Compound, Symmetry, System, Method, Remark, Result
cubic tantalum, Im-3m, "stretched equally in all directions within (110), thickness unconstrained", PBEsol, past the first instability in r2SCAN, average biaxial true stress at 8% equibiaxial strain 13.7 GPa; average biaxial true stress at 10% equibiaxial strain 15.6 GPa; average biaxial true stress at 12% equibiaxial strain 16.2 GPa; average biaxial true stress at 13% equibiaxial strain 15.9 GPa; average biaxial true stress at 14% equibiaxial strain 15.2 GPa
cubic molybdenum, Im-3m, "stretched equally in all directions within (100), thickness unconstrained", PBEsol, -, average biaxial true stress at 10% equibiaxial strain 26.1 GPa
RuAl, Pm-3m, "in biaxial tension in (100), equal strains in the plane, free along its normal", RPBE, -, average biaxial true stress at 0.8% equibiaxial strain 2.40 GPa; average biaxial true stress at 2% equibiaxial strain 5.81 GPa; average biaxial true stress at 4% equibiaxial strain 11.1 GPa; average biaxial true stress at 6% equibiaxial strain 15.9 GPa; average biaxial true stress at 8% equibiaxial strain 20.0 GPa; average biaxial true stress at 10% equibiaxial strain 23.4 GPa
SiC, P63mc, "4H polytype, in biaxial tension in (11-20), equal strains in the plane, free along its normal", PBEsol, -, average biaxial true stress at 12% equibiaxial strain 42.0 GPa; average biaxial true stress at 14% equibiaxial strain 44.2 GPa; average biaxial true stress at 16% equibiaxial strain 45.3 GPa; average biaxial true stress at 18% equibiaxial strain 45.1 GPa; average biaxial true stress at 20% equibiaxial strain 44.0 GPa
cubic iridium, Fm-3m, "stretched equally in all directions within (111), thickness unconstrained", RPBE, -, average biaxial true stress at 0.8% equibiaxial strain 5.64 GPa; average biaxial true stress at 2% equibiaxial strain 13.0 GPa; average biaxial true stress at 4% equibiaxial strain 22.9 GPa; average biaxial true stress at 6% equibiaxial strain 30.1 GPa
Ru, P63/mmc, "in biaxial tension in (10-10), equal strains in the plane, free along its normal", PBEsol, past the first instability in r2SCAN, average biaxial true stress at 6% equibiaxial strain 32.5 GPa; average biaxial true stress at 8% equibiaxial strain 38.8 GPa; average biaxial true stress at 10% equibiaxial strain 43.2 GPa; average biaxial true stress at 12% equibiaxial strain 45.9 GPa; average biaxial true stress at 13.1% equibiaxial strain 46.3 GPa; average biaxial true stress at 14% equibiaxial strain 46.2 GPa
cubic titanium nitride, Fm-3m, "stretched equally in all directions within (110), thickness unconstrained", r2SCAN, "run without spin, though a magnetic state lies lower at the highest stress", average biaxial true stress at 0.8% equibiaxial strain 4.92 GPa; average biaxial true stress at 2% equibiaxial strain 11.7 GPa; average biaxial true stress at 4% equibiaxial strain 21.6 GPa; average biaxial true stress at 6% equibiaxial strain 30.0 GPa; average biaxial true stress at 8% equibiaxial strain 37.4 GPa
cubic gallium arsenide, F-43m, "stretched equally in all directions within (111), thickness unconstrained", PBEsol, -, average biaxial true stress at 0.8% equibiaxial strain 1.24 GPa; average biaxial true stress at 2% equibiaxial strain 2.94 GPa; average biaxial true stress at 4% equibiaxial strain 5.37 GPa; average biaxial true stress at 6% equibiaxial strain 7.32 GPa; average biaxial true stress at 8% equibiaxial strain 8.89 GPa; average biaxial true stress at 10% equibiaxial strain 10.1 GPa